With LDA, we obtain for C1 Cl3 F3 Ge1 in C2/m a mh* (harmonic average over directions) of 2.190 m_0. Calculations on C16H10ZnN4S4 in C2 (+2% isotropic strain within the (010) plane) with r²SCAN+D3(BJ)-ATM yield an atomic volume of 12.3 Å³ per atom.